compound & system & method & remark & sum of the two in-plane components of the infrared intensity per cell [km/mol] \\
\hline
Q³ α-cristobalite SiO$_2$(101) surface (4.9 SiOH nm⁻²) & band of the Si-O stretch of OH bonded to Si (mixed with the motion of the slab's own bonds; 2 modes per cell) at the reacting site after the step O-H* + BCl3 → O-BCl2* + HCl, lateral cell size 1.6 nm² & PBEsol & not checked against measurements; the product may have lower forms; rough, from few k-points & 110 \\